Pt3NiAl2 in C2/m, #12, Ir replacing Pt (Ir_Pt) (next to 6 Al, 2 Ni and 4 Pt), substitution level 1/18 by PBEsol => substitution energy 0.5 eV
Mg4Au3In in R-3m, #166, Mn replacing Mg (Mn_Mg) (next to 5 Au, 3 In and 6 Mg), Mn doping level: 6.25% by AM05 => N(E) within ~0.4 eV of EF 0.308 states/eV per atom, spin polarisation near the Fermi level -12.17 %, total magnetic moment per cell 3.668 μB, largest atomic spin magnetic moment 3.822 μB
AlB2-type NbB2, Ga replacing Nb (Ga_Nb), Ga doping level: 6.25% by PBEsol => N(E) within ~0.4 eV of EF 0.332 states/eV per atom
CuAuBi2Te6 in Cm by PET-OMAD-S+D3(BJ) (machine-learned potential) => heat of formation 0.0 eV atom⁻¹
PtZn2Al in P63/mmc, Ge substituting for Al, 1 in 8 by PET-MAD-S 1.6 (machine-learned potential) => substitution energy 1.0 eV
Zr2Ti3NbN6 in P3m1, #156, neutral Nb on the Ti site (Nb_Ti) (site 3 of 3), supercell of 48 atoms by r2SCAN => mean radial displacement of the defect's first coordination shell (positive outward) 0.045 Å
Sc6Ru5Co in Immm, #71 by PBEsol => θD from the mean sound velocity 379.2 K
CsZnAs (010) surface in C2/m, #12, 6.3-Å-thick slab by r2SCAN+SOC => electron affinity χ 2.6 eV
MgCd3SeTe3 in Amm2, Br substituting for Se, 1 in 4 by HSE06 (remark: doubtful: it includes the strain energy of another functional's geometry) => substitution energy 1.0 eV
NaLiBe2P2 in P-3m1, #164 by HSEsol => calculated band gap 2.2 eV
Pt3Ga in I4/mcm, #140 by LDA => calculated band gap 0.0 eV
Hf6Zr2CN7 in Pmmm, #47, P replacing N (P_N) (site 5 of 5), substitution level 1/14 by HSE06 => N(E) within ~0.4 eV of EF 0.240 states/eV per atom
WMoS2Te2 in Pm, #6, 2D sheet, 2 layers thick by LDA => calculated band gap 0.7 eV
BaSbAs in P3m1, #156 by r2SCAN+SOC => N(E) within ~0.2 eV of EF 0.179 states/eV per atom, mean carrier speed at the Fermi energy 5.738 10⁵ m/s
LaB4C4 in P-6m2 by PBEsol (remark: doubtful: the cell and its end members may not have kept one structure) => formation energy referenced to the P6/mmm phases of LaC8 and LaB8 -322.6 meV/atom
Ge3Si5 in P2/m by r2SCAN => lattice constant a 6.761 Å, b lattice parameter 3.906 Å, c-axis length 12.94 Å
Au3SnBi3, film, in (10-11) orientation,, ~14 Å thick, indexed on the ordered crystal's axes, outermost Bi replaced by Pb by optB88-vdW => WF 3.8 eV
Ag3Cu7 (101) surface in P4/mmm, #123, 8.4-Å-thick slab by LDA => N(E) within ~0.2 eV of EF 0.315 states/eV per atom
LaZnSi (110) surface in I41md, #109, 7.5-Å-thick slab by HISS (remark: doubtful: it includes the strain energy of another functional's geometry) => specific surface energy 1.2 J/m2
Sc5Ru4Rh (110) surface in P4/mmm, #123, 4.5-Å-thick slab by HSE06 => N(E) within ~0.2 eV of EF 0.511 states/eV per atom
ScGaO3 (001) surface in C2/c, #15, 5.3-Å-thick slab by HSE06 => specific surface energy 1.3 J/m2
VW3N4 (100) surface in Imm2, #44, 4.2-Å-thick slab by HSE06 => N(E) within ~0.2 eV of EF 0.309 states/eV per atom
Sr3MgIn in C2/c, Cd substituting for In, 1 in 6 by PET-MAD-S 1.6 (machine-learned potential) => substitution energy 0.6 eV
SnSi3 in Pmmn, (100) surface, 8.1 Å film, hydrogen-capped by PBEsol => ionization potential 4.7 eV